Ag3Cd2BiO6 (C2/m); PBEsol; bulk modulus: 101 GPa
La3Tl2Zn (P-3m1); PET-OMat-S (machine-learned potential); bulk modulus: 42 GPa
NbWAl (Imma); PBEsol; bulk modulus: 203 GPa
RuRhGa2 (P4/mmm); r2SCAN; bulk modulus: 222 GPa
CuSb2 (Pnnm); PET-OMAD-S (machine-learned potential); bulk modulus: 78 GPa
Ba2HfOS3 (Immm); MACE-MPA-0 (machine-learned potential); bulk modulus: 60 GPa
InB4NAs4 (R3m); PET-MAD-S 1.6 (machine-learned potential); bulk modulus: 125 GPa
Cs3H2F (P-3m1); PBEsol; bulk modulus: 14 GPa
TaNb6Au (Pm-3); HSE06; bulk modulus: 195 GPa
Ga5P2AsSb2 (R3m); PBEsol; bulk modulus: 64 GPa
Ta4Mo (R-3m); HSE06; bulk modulus: 216 GPa
AuCu4Sb (F-43m); HSEsol; bulk modulus: 130 GPa
Ru3Zn (I4/mmm); HSE06; bulk modulus: 274 GPa
Hf2CrN (R-3m); PBEsol; bulk modulus: 163 GPa
Mo8SiGe3 (P422); PBEsol; bulk modulus: 240 GPa
AgIn3Ga2S4Se4 (P-4); PBEsol; bulk modulus: 34 GPa